First-principles data

orthorhombic Ga3Al4As7 (space group #44), neutral antisite As on the Al sublattice (site 1 of 2), 28-atom supercell | LAK (remark: doubtful) | theoretical widest gap near the Fermi level 0.573 eV
cubic Zr6PdIn (space group #200), neutral antisite Zr on the In sublattice, 32-atom supercell | r2SCAN meta-GGA | density of states within about 0.4 eV of the Fermi level 1.110 states/eV per atom
monoclinic TiPtS3Se (space group #8) | vdW-DF3-opt1 | volume 19.2 Å³ per atom
CoPdNi2 (space group R3m), (11-20) surface, 3.8 Å film | HSE06 hybrid DFT | theoretical band gap 0.00 eV
monoclinic Sn2Ge2Se3Te (space group #6), substitutional Bi on the Se site (site 4 of 6), 1/12 substitution | HSE06 hybrid DFT (remark: doubtful: it includes the strain energy of another functional's geometry) | substitution energy 1.98 eV
monoclinic TiVO4 (space group #11), (010) surface, 7.3 Å slab | HSE06 hybrid DFT | ionization potential 6.62 eV
triclinic CoCuAu4Sn8 (space group #2) | SevenNet-0 (machine-learned potential) | transverse speed of sound in a polycrystal 1.130 km/s | elastic Debye temperature 134.4 K
hexagonal TaAs (space group #194), (10-10) surface, 8.7 Å slab | r2SCAN meta-GGA | mean distance to the nearest neighbour 2.535 Å | distance between the film's outermost nuclei 7.894 Å | shortest distance between two atoms 2.467 Å